Calculated properties

MgGeTeO₆ (P4₂nm, tetragonal); r2SCAN+rVV10; bulk modulus: 203 GPa
NiGa₁₅Si₈Te₈ (C2, monoclinic); r2SCAN+rVV10; density: 4.89 g/cm³; energy above competing phases: 102 meV/atom; cohesive energy: 3.55 eV/atom; states at Fermi level: 0.16 per eV per atom
Th₃RuTe₂ (C2/m, monoclinic); r2SCAN; volume: 30.8 Å³ per atom
Zr5Rh3 (P63/mcm); r2SCAN; density: 8.26 g/cm³; energy above competing phases: 19 meV/atom; cohesive energy: 6.24 eV/atom; states at Fermi level: 0.84 per eV per atom
Lu3PdAl3Ge2 (P-62m); r2SCAN+rVV10; formation energy: -0.86 eV per atom
TmPt₂Si(301) (Pnma, orthorhombic); r2SCAN; surface energy: 1.62 J/m²
LiCuTe (F4̄3m, cubic); r2SCAN+rVV10; shear modulus: 36 GPa; Young's modulus: 89 GPa
LaPd₂Ge(100) (Pnma, orthorhombic), sites: 2; RPA, on RPBE's structures; adsorption energy of H in the RPA: -0.21 eV
PdAl3 (P21/m); r2SCAN; root-mean-square Fermi velocity: 7.89 10⁵ m/s; plasma frequency along a: 6.70 eV; plasma frequency along b: 4.77 eV; plasma frequency along c: 4.29 eV
orthorhombic CaTiO₃; r2SCAN+rVV10; formation energy: -3.53 eV per atom [measured: formation enthalpy -1658.5 kJ/mol (298 K)]
BeIn₂Te₄ (I4̄, tetragonal); r2SCAN+rVV10; net magnetic moment: 0.00 μB per atom
Zr₃BN (Cmcm, orthorhombic); r2SCAN; calculated band gap: 0.00 eV